Calculated properties

KCmCl$_4$ (space group P-1, #2) by r2SCAN+rVV10 -> main component V$_{zz}$ of the EFG tensor at K -0.72 ×10²¹ V/m², K quadrupolar asymmetry parameter η$_Q$ 0.79, magnitude of C$_Q$(K) 1.04 MHz, K NQR frequency ν$_{NQR}$ (highest line) 0.573 MHz
Zr$_2$VNi (space group P4/mmm, #123) by r²SCAN -> colour parameter L* 79, redness (a*) 1, b* value 9, CIELAB chroma 9
dimanganese nitride (space group P4$_2$/mnm, #136) by r²SCAN -> per-atom electron population of the occupied Mn(3d) states 5.5, mean energy of the filled manganese 3d states measured from the Fermi level -3.19 eV, per-atom electron population of the occupied N(2p) states 4.4, mean energy of the filled nitrogen 2p states measured from the Fermi level -5.97 eV
Pd$_3$Ge$_4$ (space group R-3m, #166) by r²SCAN -> colour parameter L* 81, redness (a*) 0.00, b* value -1, CIELAB chroma 1
Ba$_2$Pd$_6$ZnAs (space group C2/m, #12) by r²SCAN -> unscreened Drude plasma frequency ħω_p 2.30 eV, smallest principal Drude plasma energy ħω_p 1.58 eV, solar absorptance of an opaque sample 49 %, T$_{vis}$ of a 10 nm film 24 %, spectral width of the hyperbolic regime 0.00 eV, average interband ε₂ between 800 and 2500 nm 22
Sr$_2$CuSn$_6$ (space group Amm2, #38) by r²SCAN -> ΔE$_f$ -0.37 eV per atom
Tl$_2$PaZr$_2$Se$_6$ (space group C2/m, #12) by r2SCAN+rVV10 -> site-resolved magnetic moment (Pa) 0.96 μB, site-resolved magnetic moment (Zr) 0.47 μB
La$_5$Ga$_2$Bi (space group I4/mcm, #140) by r²SCAN -> B$_0$ 42 GPa
Ni$_3$ZnGa$_3$ (space group R-3m, #166) by r²SCAN -> free-carrier plasma frequency 6.51 eV, root mean square (RMS) electron velocity on the Fermi surface 6.68 ×10⁵ m/s, interconnect figure of merit ρλ 8.15 ×10⁻¹⁶ Ω m², ħω_p,min 6.43 eV, largest intraband plasma frequency 6.67 eV, product of resistivity and electron mean free path along the most favourable axis 7.77 ×10⁻¹⁶ Ω m²
ScAu$_8$Zn$_2$ (space group C2/m, #12) by r²SCAN -> volume per atom 17.0 Å^3/atom
Tl$_3$YSn$_2$Se$_6$ (space group C2/m, #12) by r2SCAN+rVV10 -> density of states at the Fermi energy including spin-orbit interaction 0.49 per eV per atom
CrNiAl$_{12}$ (space group Amm2, #38) by r²SCAN -> magnitude of C$_Q$(Ni) 5.55 MHz, Ni NQR frequency ν$_{NQR}$ (highest line) 2.81 MHz